Calculated properties

## Hf2ZrSiC4(11-20) (No. 156), film thickness 3.5 Å
hybrid DFT (HSE06) results
E_vac − E_VBM: 3.94 eV

## ordered SnMoS2.5Se1.5 (No. 8), atomically thin sheet, 2L
TM results
remark: doubtful
E_vac − E_VBM: 5.23 eV